DFT results

ordered AgAl$_{0.25}$In$_{0.25}$Ga$_{0.5}$S$_{2}$ (C2/m)
functional: PBEsol
V/N: 20.7 Å³/atom

Mg4Ni5Sn6 (Cm), neutral Mg vacancy (site 4 of 4), 45-atom cell
functional: HSE06
density of states within about 0.4 eV of the Fermi energy: 0.375 states/eV per atom